DFT results

compound & space group & system & theory & remark & conduction-band effective mass [m_0] \\
\hline
cubic SrSnO3 & Pm-3m & - & MS2 & - & 0.21 \\
Mg4Zn3O7 & R-3m & +2.4% biaxial strain in the (0001) plane & optB88-vdW & - & 0.32 \\
tetragonal CaBaTi2O6 & P4mm, #99 & - & r2SCAN meta-GGA & doubtful & 0.65 \\
tetragonal BFO (BiFeO3) & P4mm, #99 & +1.6% isotropic strain within the (001) plane & LDA+U & - & 0.32 \\
trigonal lithium calcium silicate (Li2CaSiO4) & P3121, #152 & ε_[0001] = +1.2%, uniaxial & DFT (PBEsol) & - & 0.62 \\
monoclinic BST50 (BaSrTi2O6) & Pm, #6 & +0.8% isotropic strain within the (100) plane & vdW-DF-cx & - & 0.60 \\
chalcopyrite magnesium silicon phosphide & - & under uniaxial strain of +1.6% in the [001] direction, other dimensions fixed & DFT (PBE) & - & 0.36 \\
BaHgSe2 & R-3m & - & r2SCAN meta-GGA & - & 0.36 \\
Sc4InB2N7 & Cm & -0.5% biaxial strain in the (001) plane & DFT (PBE) & - & 0.63 \\
monoclinic InGaAlP3 & Cm, #8 & ε_[010] = -4.5%, uniaxial & RPBE & doubtful & 0.34 \\
MgZn4O5 & R-3m & - & r2SCAN meta-GGA & - & 0.25 \\
cubic Li3Bi & Fm-3m & -1.5% uniaxial strain along [111] & PBE+D3(BJ) & - & 0.34 \\
monoclinic SnSiO4 & P21, #4 & - & DFT (PBE) & - & 0.62 \\
Ge2SSe & P21/m & -1.6% uniaxial strain along [100] & rev-vdW-DF2 & - & 0.25 \\
rhombohedral ScInN2 & R-3m, #166 & - & DFT-LDA & - & 0.70 \\
orthorhombic Ba2ZrTiO6 & Amm2, #38 & ε_[100] = +1%, uniaxial & GLLB-SC & doubtful & 1.04 \\
monoclinic PtP2SnSe6 & C2, #5 & ε_[001] = +0.5%, uniaxial & r2SCAN+rVV10 & - & 0.55 \\
orthorhombic In3GaP4 & Pmm2, #25 & - & DFT (PBEsol) & - & 0.06 \\
monoclinic magnesium metagermanate (MgGeO3) & C2/m, #12 & - & DFT (PBE) & - & 0.31 \\
monoclinic ZnCdSi2O6 & Cm, #8 & +1.5% isotropic strain within the (010) plane & DFT (PBEsol) & - & 0.29 \\
HfZrSn2S8 & - & 2D sheet & r2SCAN meta-GGA & - & 0.80 \\
W2SSe3 & - & sheet & r2SCAN meta-GGA & doubtful & 0.42 \\
orthorhombic Cd4SeTe3 & Pmm2, #25 & - & WC & - & 0.04 \\
half-Heusler HfPtSn & - & same cell size and shape as TiPtSn & r2SCAN meta-GGA & - & 0.74 \\